At the RPBE ΔSCF on r2SCAN+rVV10 geometries level, a surface Ru atom (bonded to H and 9 Ru; 1.2 Å below the adsorbate-free surface's top heavy atom) beside the adsorbed product of the step H2O → OH* + H* (H2O dissociates at a bond to H) on Ru(0001) with one hcp-bound O atom per four top-layer Ru atoms (2×2 periodicity) (adsorbed at an areal density of 0.99/nm²) (remark: the product may have lower forms) shows a Ru 3d5/2 core-level binding energy relative to E_F (calibrated against one experimental peak) of 279.55 eV and a Ru 3d5/2 CLS relative to the substrate component of -0.45 eV.
According to HSE06, interstitial K in romarchite (SnO) (remark: a lower state may be missing; this method missed its lab check) has a most positive thermodynamically stable charge state of 1 e and a minimum stable charge state of 0.00 e.
At the HSE06 on r2SCAN geometries level, GaAs in F-43m (in biaxial tension in (110), equal strains in the plane, free along its normal) (remark: on a coarse k-mesh that may miss the band edges) shows an E_g at σ_max(r2SCAN) of 0.22 eV.
At the RPBE level, Cu_1 on clean RuO2(110) (remark: the same calculation in r2SCAN+rVV10 missed its lab check on barriers; the slab's magnetism may be an artefact) shows an E_a for hopping along the fast-diffusion direction of 0.217 eV and an activation energy for adatom hopping in the second easiest direction of 0.722 eV.
According to r2SCAN, the Σ49 (9-14)[11-2] symmetric tilt grain boundary in bcc Mo (remark: this method missed its lab check) has a grain boundary formation energy of 2.338 J/m² and an area-normalized excess volume of 0.29 Å.
According to HSE06-D3(BJ)//r2SCAN+rVV10, the reaction N-H* + SiMe2(nBu)(NMe2) → N-SiMe2(nBu)* + HNMe2 (SiMe2(nBu)(NMe2) = butyl(dimethylamino)dimethylsilane) on NH2/NH-terminated amorphous Si3N4 (4.3 NH2/nm², 4.3 NH/nm²) (2.33 nm² supercell) (remark: not checked against measurements; its edge-sharing tetrahedra may be unusually reactive; one patch of a glass that a learned potential made; the slab has a lower form) has a reaction energy with the products still adsorbed, referenced to the separated reactants of -1.23 eV, a reaction energy including product desorption, relative to the separated reactants of -0.76 eV and a reaction energy for desorption of the gaseous product of 0.48 eV.
At the r2SCAN+rVV10 level, a Cl atom (bonded to Hf, and to Ga of the surface) of intact adsorbed HfCl4 on bare amorphous InGaZnO4 substrate (adsorbed at an areal density of 0.86/nm²) (remark: one small patch, and a learned potential made the glass) shows a bond distance R(Cl–Hf) of 2.44 Å, a bond length between adsorbate Cl and surface Ga of 2.58 Å and a vertical distance above the highest heavy atom of the adsorbate-free surface of 0.4 Å.
According to rev-vdW-DF2, Si(CH3)3(N(CH3)2)* → Si(CH3)3* + N(CH3)2* on the W(110) surface (remark: this method missed its lab check; only an estimate, as no saddle converged) has a forward activation barrier from the adsorbed reactant of 0.62 eV and a transition-state energy relative to the gas-phase reactant of -0.51 eV.
At the PBE0-D3(BJ)/SMD//B3LYP-D4 level, the aqueous reaction H2O + H4O6Si4 (SMILES O1[SiH]2O[SiH]3O[SiH]1O[SiH](O2)O3) → H6O7Si4 (SMILES O[SiH]1O[SiH]2O[SiH](O)O[SiH](O1)O2) (in pure water, 1 M undissociated molecules, continuum solvation only) (remark: checked against only a few measurements) shows a Gibbs free energy of reaction at 25 °C of -56.9 kJ mol⁻¹.
According to transition-state theory on r2SCAN+rVV10, MoCl5 adsorbed on a full inhibitor layer of pyridine (bound by pyridine → C5H4N* + H*; 3.8 per nm²), less one molecule per cell, on bare C54-TiSi2(001) slab (1.57 nm² supercell, gas pressure 10 Pa) (remark: not checked against measurements; the slab has a lower form; with estimated vibrations) has a log10 of the equilibrium fractional coverage of the molecular (non-dissociated) precursor state at 400 °C, ignoring its reactions of 0.0.
According to transition-state theory on ωB97M-V//r2SCAN+rVV10, the reaction CH3(g) + H* → CH4(g) (abstraction by a radical) at a surface C atom at a step's edge on H-covered 4H-SiC(0001) with bilayer steps (2.62 nm² cell) (remark: r2SCAN+rVV10 missed its lab check on barriers) has a log10(rate/s⁻¹) per free site from the gas at 1 Torr, 1100 °C of 2.1, a log10(rate/s⁻¹) per free site from the gas at 1 Torr, 1350 °C of 2.5 and a log10(rate/s⁻¹) per free site from the gas at 1 Torr, 1600 °C of 2.8.
At the B2GP-PLYP-D3(BJ)//ωB97X-D3(BJ) level, the gas-phase dissociative ionization e⁻ + MoH2Cl → MoHCl + H⁺ + 2 e⁻ (remark: not checked against measurements) shows a thermodynamic energy threshold E_thr at 0 K of 15.98 eV.
At the r2SCAN level, a Zr monovacancy in monoclinic ZrO2 (total magnetic moment 1 μB for q = -3 and 0 μB for q = -4) (remark: one charge is never the lowest (negative U); the carrier changes its orbital on the way; the host also self-traps holes; from an extrapolated curve; such barriers missed their lab check, and real ones can be far lower) shows a classical barrier for hole capture at charge state -4 (configuration-coordinate diagram) of 0.00 eV and a Marcus barrier for valence-band hole capture by the -4 charge state of 0.01 eV.
According to harmonic transition-state theory on r2SCAN+rVV10//rev-vdW-DF2, *Mo(H2O)(NH2) → *Mo(NH2) + *H2O on β-Mo2N(001) (Mo/N-terminated) (remark: the same calculation in rev-vdW-DF2 missed its lab check on barriers; the saddle is mainly another motion than the bond's breaking) has a log10(k_f/s⁻¹) at 200 °C of 6.6, a log10(k_f/s⁻¹) at 300 °C of 7.8, a log10(k_f/s⁻¹) at 400 °C of 8.6 and a log10 k_b (s⁻¹ per site, unit coverages) at 300 °C of 8.7.
At the optB88-vdW//r2SCAN+rVV10 level, the reaction Mo(CO)6 → Mo(CO)5* + CO at a full inhibitor layer of (dimethylamino)trimethylsilane (bound by SiMe3(NMe2) + H* → SiC3H9* + C2H7N; 2.8 per nm²) on amorphous SiO2 film surface with an areal OH density of 4.1/nm² (1.45 nm² supercell) (remark: not checked against measurements; one patch of a glass that a learned potential made; the slab has a lower form) shows an apparent activation energy relative to the separated reactants of 1.37 eV, an activation barrier relative to the adsorbed state of 2.10 eV, a change in transition-state energy due to the inhibitor (inhibited − uninhibited, most favorable site on each) of 1.23 eV, a reaction energy with the products still adsorbed, referenced to the separated reactants of 0.90 eV and a reaction energy including product desorption, relative to the separated reactants of 0.91 eV.
According to transition-state theory with Eckart tunneling on CCSD(T)//ωB97X-D3(BJ), the gas-phase protolysis Al(CH3)2Cl + CH3OH → Al(CH3O)(CH3)Cl + CH4 (remark: the same calculation in ωB97M-V missed its lab check on rates; overstated, as the saddle lies below the reactants) has a decadic logarithm of the reaction rate constant in cm³ per molecule per second at 100 °C in the high-pressure limit of -12.3, a decadic logarithm of the reaction rate constant in cm³ per molecule per second at 200 °C in the high-pressure limit of -12.7, a decadic logarithm of the reaction rate constant in cm³ per molecule per second at 300 °C in the high-pressure limit of -12.9 and a decadic logarithm of the reaction rate constant in cm³ per molecule per second at 400 °C in the high-pressure limit of -13.1.
According to PBEsol on r2SCAN+rVV10 geometries, a free-standing (011) film of 8 cation layers cut from polar orthorhombic (Pca21) HfO2 (polar axis c, with 1 × (O replaced by NH) on each face per 37 Å² cell) (remark: not checked against measurements; includes the effect of the field from its faces' net charge; it may have no barrier to the lower form; only metastable) has a surface excess energy per unit area, averaged over the top and bottom surfaces and referenced to the crystal and free NH3 and H2O at 0 K of 2.155 J/m² and an E − E_ref (ref.: bulk monoclinic P21/c with isolated NH3 and H2O at 0 K) of 684.4 meV per cation.
According to r2SCAN + T-matrix and Boltzmann transport, a H atom occupying an O lattice site in monoclinic Ga2O3 (3-fold O site (2 tetrahedral Ga neighbors), q = +1, without phonon–carrier scattering, isotropic average) (remark: this method missed its lab check on dopants that give free carriers; the defect's scattering is probably a little low) has a defect concentration for a 10% reduction in lattice thermal conductivity at 300 K of 1.1e+20 per cm³.
According to ωB97M-V//ωB97X-D3(BJ), the dissociation of gaseous AlH(SH)⁻ into AlH and SH⁻ (remark: not checked against measurements) has a dissociation energy at 0 K of 1.81 eV.
At the PBEsol on r2SCAN+rVV10 geometries level, an isolated slab of 6 cation layers cleaved from bulk Fm-3m fluorite CeO2 parallel to (100) (1 NH3 adsorbed on each surface per 29 Å² cell) (remark: not checked against measurements) shows a γ_surf (mean of both faces, relative to the crystal and free NH3 at 0 K) of 1.18 J/m², an energy relative to the bulk cubic (fluorite, Fm-3m) phase and free NH3 at 0 K of 361.1 meV per cation and an adsorption energy per NH3 relative to the bare film (negative if favorable) of -0.846 eV.
According to HSE06 on r2SCAN geometries, a Ga atom (with a share of the trapped electrons; neighbours O at 1.87, 1.88 and 1.95 Å; nearest metal Zn at 2.72 Å; 1.56 Å from the defect) at an O vacancy (charge 0; the missing O was bonded to 1 Ga and 2 Zn; nearest metals Ga at 1.6 Å, Zn at 1.7 Å, Zn at 1.8 Å, In at 3.0 Å and Ga at 3.4 Å) in a-InGaZnO (In:Ga:Zn = 5:1:3) (remark: such values missed their lab check; a learned potential made the glass) has a quadrupole interaction constant C_Q of the ⁷¹Ga nucleus of 14.9 MHz and an EFG tensor asymmetry of 0.15.
At the DLPNO-CCSD(T)/CBS//B3LYP-D4 plus ωB97M-V/SMD solvation level, HBr + S(GeH3)(GeH2OH) → GeH2Br(OH) + SH(GeH3) (in water) (in pure water, 1 M undissociated molecules, continuum solvation only) (remark: checked against only a few measurements) shows a Gibbs free energy of reaction at 25 °C of -36.3 kJ mol⁻¹.
At the r2SCAN + T-matrix and Boltzmann transport level, a Sc substitutional in c-Si (1E20 defects/cm3 of charge +1, Sc relaxes away from the ideal site, phonon scattering by carriers not included) (remark: this method missed its lab check on dopants that give free carriers; rough, as its electronic state depends on the k-points; rough, as an atom is too loosely held to be harmonic; sensitive to a small gap between the defect's levels) shows a mean defect scattering rate of 1 THz phonons of 0.76 ns⁻¹, a mean defect scattering rate of 1.5 THz phonons of 18 ns⁻¹, a mean defect scattering rate of 2 THz phonons of 110 ns⁻¹, a mean defect scattering rate of 3 THz phonons of 83 ns⁻¹, a mean defect scattering rate of 4 THz phonons of 180 ns⁻¹ and a mean defect scattering rate of 6 THz phonons of 150 ns⁻¹.
According to r2SCAN, N solute at the Σ5(310)[001] STGB in fcc Cu (Γ = 1/0.81 atoms/nm²) (remark: not checked against measurements) has a free-surface segregation energy, ΔE_seg^FS, relative to interstitial solute in bulk Cu, for the lowest-energy site on either fracture surface (negative = segregation favored) of -1.43 eV.